Simulation summary

r2SCAN+rVV10 predicts that LiSiAsSe (Pca21, orthorhombic) has a mass density of 3.57 g/cm^3, a decomposition energy ΔEd (compound minus competing phases) of 32 meV per atom and an E_coh per atom of 3.72 eV per atom.
DFT (r2SCAN) predicts that Y3Pd12Bi (P4/mmm, tetragonal) has a mass density of 10.58 g/cm^3, a decomposition energy ΔEd (compound minus competing phases) of 1 meV per atom, an E_coh per atom of 4.71 eV per atom and a N(EF) of 0.29 per eV per atom.
r2SCAN+rVV10 gives Sr4Pd (Cmmm, orthorhombic) a mass density of 3.34 g/cm^3, a decomposition energy ΔEd (compound minus competing phases) of 9 meV per atom, an E_coh per atom of 2.71 eV per atom and a N(EF) of 0.54 per eV per atom.
r2SCAN+rVV10 gives KRu4Ga2Al3 (P4/nmm) a mass density of 5.80 g/cm^3, an E_coh per atom of 4.94 eV per atom and a N(EF) of 0.665 per eV per atom.
As measured, Y2Be2SiO7 (P-421m) has a density of 4280 kg/m³. DFT (r2SCAN) gives Y2Be2SiO7 (C2/c) a mass density of 4.46 g/cm^3, a decomposition energy ΔEd (compound minus competing phases) of 107 meV per atom and an E_coh per atom of 6.71 eV per atom.
DFT (PBEsol) gives CsRbPdGe2 (P-1, triclinic) a mass density of 5.02 g/cm^3, a decomposition energy ΔEd (compound minus competing phases) of 120 meV per atom and a N(EF) of 0.50 per eV per atom.
DFT (PBEsol) predicts that M′-neodymium tantalate has a mass density of 8.25 g/cm^3.
DFT (r2SCAN) gives Ag3Ga2O6 (C2/m, monoclinic) a mass density of 6.80 g/cm^3, an E_coh per atom of 3.77 eV per atom and a N(EF) of 0.191 per eV per atom.
DFT (r2SCAN) predicts that AgZn2(AsO4)2 (P-1, triclinic) has a mass density of 5.22 g/cm^3, a decomposition energy ΔEd (compound minus competing phases) of -5 meV per atom and an E_coh per atom of 3.93 eV per atom.
r2SCAN+U predicts that CuBe2AlO4 (P-3m1, trigonal) has a mass density of 4.31 g/cm^3 and a decomposition energy ΔEd (compound minus competing phases) of 2 meV per atom.
In the lab, AlAs (F-43m) shows a cohesive energy of 3.78 eV per atom. In the lab, AlAs (zincblende, F-43m) shows a density of 3.74 g/cm³ (300 K). r2SCAN+rVV10 predicts that AlAs (P63mc) has a mass density of 3.72 g/cm^3, a decomposition energy ΔEd (compound minus competing phases) of -605 meV per atom and an E_coh per atom of 4.01 eV per atom.
r2SCAN+rVV10 predicts that LiBiO2(OH)2 (C2/m) has a mass density of 5.69 g/cm^3, a decomposition energy ΔEd (compound minus competing phases) of 24 meV per atom and an E_coh per atom of 3.79 eV per atom.
Experiment gives Bi4Si3O12 (I-43d) a density of 6.6 g/cm³ (eulytite, 298 K, specific gravity). DFT (r2SCAN) predicts that eulytite (bismuth orthosilicate) has a mass density of 6.74 g/cm^3 and an E_coh per atom of 5.19 eV per atom.
DFT (r2SCAN) predicts that RhIrIn6 (Cmmm, orthorhombic) has a mass density of 9.14 g/cm^3, a decomposition energy ΔEd (compound minus competing phases) of 0 meV per atom, an E_coh per atom of 3.70 eV per atom and a N(EF) of 0.20 per eV per atom.
r2SCAN+rVV10 predicts that KSr4Ti2Ta6Ru16Sn8 (I4/mmm, tetragonal) has a mass density of 9.19 g/cm^3, a decomposition energy ΔEd (compound minus competing phases) of 46 meV per atom, an E_coh per atom of 5.98 eV per atom and a N(EF) of 0.27 per eV per atom.
r2SCAN+rVV10 predicts that CsRbWMo2Tc3Sb3Se3 (P21/m, monoclinic) has a mass density of 6.73 g/cm^3.
DFT (r2SCAN) predicts that Fe4Ga4B (P4/mcc, tetragonal) has a mass density of 6.85 g/cm^3, a decomposition energy ΔEd (compound minus competing phases) of 108 meV per atom, an E_coh per atom of 4.07 eV per atom and a N(EF) of 0.38 per eV per atom.
DFT (r2SCAN) predicts that Rb3Mg4Au3Sb2O12 (C2/m, monoclinic) has a mass density of 7.04 g/cm^3, a decomposition energy ΔEd (compound minus competing phases) of 87 meV per atom and an E_coh per atom of 4.22 eV per atom.
DFT (r2SCAN) predicts that TiPt5Si (P4/mmm, tetragonal) has a mass density of 16.40 g/cm^3, a decomposition energy ΔEd (compound minus competing phases) of -30 meV per atom, an E_coh per atom of 6.28 eV per atom and a N(EF) of 0.20 per eV per atom.
When TeF6 (phase not stated) is measured, the density is 4.009 g/cm³ (82 K, solid at -191 C). optB86b-vdW predicts that TeF6 (R-3) has a mass density of 3.84 g/cm^3 and a decomposition energy ΔEd (compound minus competing phases) of -492 meV per atom.
DFT (r2SCAN) gives YRh2 (P63/mmc) a mass density of 9.28 g/cm^3, a decomposition energy ΔEd (compound minus competing phases) of 17 meV per atom, an E_coh per atom of 5.76 eV per atom and a N(EF) of 0.67 per eV per atom.
r2SCAN+D4 gives CaY14HfON15 (P4/mmm, tetragonal) a mass density of 6.13 g/cm^3, a decomposition energy ΔEd (compound minus competing phases) of 19 meV per atom and a N(EF) of 0.07 per eV per atom.
DFT (r2SCAN) gives CaNiPd4Zn4 (P4/m) a mass density of 8.84 g/cm^3, a decomposition energy ΔEd (compound minus competing phases) of 94 meV per atom, an E_coh per atom of 3.38 eV per atom and a N(EF) of 0.25 per eV per atom.
MS2 predicts that ScWN3 (C2/c, monoclinic) has a mass density of 6.45 g/cm^3.
DFT (r2SCAN) predicts that KTl7U2O10 (P1, triclinic) has a mass density of 8.83 g/cm^3 and an E_coh per atom of 4.64 eV per atom.
DFT (r2SCAN) gives Co5Pt4 (I4/mmm, tetragonal) a mass density of 15.23 g/cm^3, a decomposition energy ΔEd (compound minus competing phases) of 23 meV per atom, an E_coh per atom of 5.26 eV per atom and a N(EF) of 0.78 per eV per atom.
DFT (r2SCAN) predicts that TaW2Mo2 (P4/mmm, tetragonal) (ISPIN = 1) has a mass density of 15.25 g/cm^3, an E_coh per atom of 7.13 eV per atom and a N(EF) of 0.383 per eV per atom.
DFT (r2SCAN) predicts that Ca3Gd9Al13Si7O44N4 (C2, monoclinic) has a mass density of 5.43 g/cm^3, a decomposition energy ΔEd (compound minus competing phases) of 39 meV per atom and an E_coh per atom of 6.57 eV per atom.
DFT (r2SCAN) gives MgZr2Cu2 (P4/mbm, tetragonal) a mass density of 6.14 g/cm^3, a decomposition energy ΔEd (compound minus competing phases) of 16 meV per atom, an E_coh per atom of 4.31 eV per atom and a N(EF) of 0.76 per eV per atom.
DFT (r2SCAN) gives BiAl(BO3)2 (R-3, rhombohedral) a mass density of 5.76 g/cm^3, a decomposition energy ΔEd (compound minus competing phases) of 3 meV per atom and an E_coh per atom of 6.01 eV per atom.
DFT (r2SCAN) gives Rb6K2Na3InAl4F24 (R-3m, rhombohedral) a mass density of 3.74 g/cm^3, a decomposition energy ΔEd (compound minus competing phases) of 36 meV per atom and an E_coh per atom of 4.54 eV per atom.
r2SCAN+U predicts that Ni3Co2O6 (C2/m, monoclinic) has a mass density of 6.33 g/cm^3 and a decomposition energy ΔEd (compound minus competing phases) of 114 meV per atom.